monoclinic Zn3AlGaO6 (space group Pm, monoclinic) by GGA-PBE => density 5.227 g/cm³, mean distance to the nearest neighbour 1.957 Å, lattice constant a 5.532 Å, lattice constant b 3.189 Å, lattice constant c 14.13 Å, β of the conventional cell 97.49 °